Q: What does r²SCAN with independent particles and HSE06's gap, at 589 nm give for Ga2B3P5O20 (C2) (gap: HSE06, wavelength: 589, thickness: 500)?
A: The sub-direct-gap refractive index n(589 nm) is 1.57 and the double refraction at 589 nm (if that is longer than the direct-gap wavelength) is 0.011.

Q: What does r²SCAN+U give for NiInF₆ (C2)?
A: The formation energy from the elements is -2.3 eV/atom.

Task: estimate the r2SCAN result for lithium metagermanate (C2).
Answer: magnetic moment per atom 0.0 μB per atom

Q: What does r²SCAN+U give for K₂ZnMn₂O₇ (P4̄2₁m)?
A: The average volume per atom is 16 Å^3/atom.

Q: What does HSE06 give for Cs₂LiScF₆ (Fm3̄m)?
A: The formation energy from the elements is -3.4 eV/atom.

Q: What does r²SCAN+rVV10 give for Li2C12IBr (P1)?
A: The average volume per atom is 14 Å^3/atom.

Task: estimate the r2SCAN result for Sr₃NiRu₂O₉ (C2/c).
Answer: maximum atomic magnetic moment μ_max 1.56 μB, μ_0M_s 0.00 T and energy advantage of parallel spin alignment over the best alternative arrangement -38 meV per magnetic atom

Q: What does r²SCAN+U give for K₂AgCoF₆ (Fm3̄m)?
A: The volumetric mass density is 3.89 g cm⁻³.